compound, space group, system, method, remark, result
Li2BaBiP, I4mm, -, PET-MAD-S 1.6 (machine-learned potential), without LO-TO splitting, highest zone-center phonon 354 cm-1
ordered Hf0.75Zr0.25O2, P-4m2, -, DFT (r2SCAN), -, volume 11.1 Å³/atom
AcHgO6I, P312, "biaxial ε_∥ = +1.5%, (0001) plane", DFT (r2SCAN), -, lattice constant a 5.729 Å; lattice constant c 5.029 Å; density 7.558 g/cm³; mean distance to the nearest neighbour 2.020 Å; shortest distance from Hg to its first shell of neighbours 2.370 Å; longest distance from Hg to its first shell of neighbours 2.370 Å
ErAuCu4, F-43m, "biaxial ε_∥ = -1.2%, (001) plane", rMS-RPBEl, "doubtful: the run may have ended in a false, metastable or unconverged electronic or spin state", magnetic moment 0.45 μB/atom
Ba3Sn2O7, Cmmm, "biaxial ε_∥ = +1%, (001) plane", MACE-MPA-0+D3(BJ) (machine-learned potential), -, "energy relative to the unstrained cell 1.630 meV/atom; mean in-plane stress, positive in tension 1.546 GPa"
Cu2HgPbSe4, I-42m, -, BLYP, -, theoretical band gap 0.00 eV
Cs3KPb4O6, R3, -, MACE-MPA-0 (machine-learned potential), -, volume 27.2 Å³/atom
BaPtZnIn, R3m, -, DFT (LDA), -, formation energy -0.56 eV/atom
TlHF2, R-3m, under uniaxial strain of +0.5% in the [0001] direction, DFT (r2SCAN), without LO-TO splitting, highest zone-center phonon 1206 cm-1
Rb2ThCl4IBr, Cm, -, DFT (PBEsol), -, volume 35.2 Å³/atom
Sr2B2S5, P1, -, DFT (PBEsol), -, volume 24.7 Å³/atom
Na5Ge2, R-3m, -, DFT (r2SCAN), -, formation energy -0.09 eV/atom
InAlSe3, Cc, -, DFT (PBEsol), -, bulk modulus 27 GPa
Sr2MgAlIn2, Cm, under uniaxial strain of +2.25% in the [010] direction, hybrid DFT (HSE06), without LO-TO splitting, highest zone-center phonon 230 cm-1
H3F2, P1, at 3 GPa, rVV10, without LO-TO splitting, highest zone-center phonon 4365 cm-1
Sr3Al2O6 (tristrontium aluminate), I4/mmm, -, DFT (r2SCAN), -, lattice constant a 3.751 Å; lattice constant c 20.22 Å; density 4.821 g/cm³; mean distance to the nearest neighbour 2.038 Å; shortest distance from O to its first shell of neighbours 1.796 Å; longest distance from O to its first shell of neighbours 1.911 Å
ordered Si0.5Sn0.5, Fmmm, "biaxial ε_∥ = +0.8%, (010) plane", hybrid DFT (HSE06), -, theoretical band gap 0.00 eV
Au3AsSe4, P-43m, -, DFT (PBEsol), -, volume 25.2 Å³/atom
CdZn3Se2Te2, Cm, "(001) in-plane biaxial strain of +3.6%, no out-of-plane cell relaxation", Stillinger-Weber (force field), without LO-TO splitting, highest zone-center phonon 286 cm-1
Fr2AuScBr2Cl4, I4/mmm, -, DFT (r2SCAN), -, volume 33.1 Å³/atom
RbIF6, R-3, -, DFT (r2SCAN), without LO-TO splitting, highest zone-center phonon 567 cm-1
Zn2SnO4 (zinc orthostannate), I-42m, -, AM05, -, formation energy -1.38 eV/atom
WVS3Se, P3m1, -, r2SCAN-L, doubtful: it includes the strain energy of another functional's geometry, formation energy -0.88 eV/atom
KIF6, R-3, -, SevenNet-0 (machine-learned potential), doubtful, elastic constant C44 6.68 GPa; Poisson's ratio (Hill average) 0.392; longitudinal speed of sound in a polycrystal 2.479 km/s; transverse speed of sound in a polycrystal 1.046 km/s; elastic Debye temperature 135.8 K
TiV2RuN2, Imm2, -, SevenNet-0 (machine-learned potential), without LO-TO splitting, highest zone-center phonon 494 cm-1
BaAg2ZnSn, Imm2, -, DFT (r2SCAN), -, density 7.170 g/cm³; mean distance to the nearest neighbour 2.860 Å; lattice constant a 4.656 Å; lattice constant b 4.734 Å; lattice constant c 11.29 Å; mean distance from the Zn site to its 5 nearest neighbours 2.712 Å
MgBeZn2O4, I-42m, -, DFT (PBEsol), without LO-TO splitting, highest zone-center phonon 660 cm-1
Si4GeSn3, Pmm2, +1.6% biaxial strain in the (010) plane, GFN1-xTB (tight binding), -, "energy relative to the unstrained cell 5.365 meV/atom; mean in-plane stress, positive in tension 1.983 GPa"
Y3NO3, R-3m, -, r2SCAN+rVV10, -, hole mass (harmonic mean over directions) 0.954 m_e
Heusler YAu2In, -, -, vdW-DF2, -, theoretical band gap 0.00 eV
VPt2S5Se, P3m1, -, r2SCAN+D3(BJ), -, density of states within about 0.2 eV of the Fermi level 0.230 states/eV per atom; spin polarisation near the Fermi level 70.37 %; largest spin moment on one atom 1.319 μB
GdSnC, P4/nmm, -, optB86b-vdW+U, -, density of states within about 0.2 eV of the Fermi level 0.626 states/eV per atom; largest spin moment on one atom 6.851 μB